When cubic In3GaP4 (#215) is calculated with G₀W₀@r2SCAN, with spin-orbit coupling where it matters, averaged at 300 K, over all directions, the mean hole mass by G0W0 is 0.569 mₑ. When tetragonal Zn2SnS4 (#82) (start: r²SCAN, carriers: holes) is calculated with G₀W₀@r2SCAN, with spin-orbit coupling where it matters, averaged at 300 K, over all directions, the mean hole mass by G0W0 is 0.97 mₑ. We ran G₀W₀@r2SCAN, with spin-orbit coupling where it matters, averaged at 300 K, over all directions on monoclinic lithium metaarsenate (LiAsO3) (#15) and found that its mean hole mass by G0W0 is 7.92 mₑ. When BiSbSe3 (Pnma) (start: r²SCAN, carriers: holes) is calculated with G₀W₀@r2SCAN, with spin-orbit coupling where it matters, averaged at 300 K, over all directions, the mean hole mass by G0W0 is 1.28 mₑ. When monoclinic NaGaP (#12) is calculated with G₀W₀@r2SCAN, with spin-orbit coupling where it matters, averaged at 300 K, over all directions, the mean hole mass by G0W0 is 0.641 mₑ. We ran G₀W₀@r2SCAN, with spin-orbit coupling where it matters, averaged at 300 K, over all directions on rhombohedral Li8TaNb7O24 (#146) and found that its mean hole mass by G0W0 is 3.49 mₑ. When tetragonal Ag2BeSnS4 (#121) is calculated with G₀W₀@r2SCAN, with spin-orbit coupling where it matters, averaged at 300 K, over all directions, the mean hole mass by G0W0 is 0.832 mₑ.